Within rigid-ion Morse (force field), ordered Ge0.5Si0.5O2 in I-4, #82 (remark: doubtful) is found to have a volume of 18.9 Å³/atom.